Simulation summary

Compound, Space group, System, Functional, Remark, Result
tetragonal Nb2VCN2, I4mm, -, SevenNet-l3i5 (machine-learned potential), -, arithmetic mean of the Voigt and Reuss shear moduli 115.7 GPa; Young's modulus (Voigt–Reuss–Hill average) 302.6 GPa; C11 414.7 GPa; C12 232.9 GPa; C13 129.2 GPa; C33 550.2 GPa
tetragonal intermetallic TiCo4Al8, I4/mmm, -, MS2, doubtful: it includes the strain energy of another functional's geometry, ΔH_f -0.44 eV atom⁻¹
triclinic BiSbAs2O10, P-1, "biaxial ε_∥ = -2%, (100) plane", PBE, -, hole effective mass (harmonic mean over directions) 2.307 m_0; elastic strain energy 5.414 meV per atom; average in-plane stress (tensile positive) -2.688 GPa
trigonal ordered MoS1.5Te0.5, P3m1, +1% strain applied along the [11-20] axis, rVV10, -, "elastic strain energy 1.028 meV per atom; σ (uniaxial, tension positive) 1.591 GPa"
tetragonal ordered Zn2Ge0.5Si0.5O4, I-4, -, PBE, doubtful, hole effective mass (harmonic mean over directions) 2.757 m_0
orthorhombic calcium lead hafnium oxide (CaPbHf2O6), Amm2, -, r²SCAN, -, hole effective mass (harmonic mean over directions) 0.657 m_0
SnPbSi4Ge6, Pm, -4.5% biaxial strain in the (010) plane, r²SCAN, -, maximum first-shell bond length around germanium 2.637 angstrom; (010) out-of-plane strain 2.879 %
InBAs2, R3m, -, r²SCAN, -, density of states N(E) averaged over approximately E_F ± 0.2 eV 0.050 states/eV per atom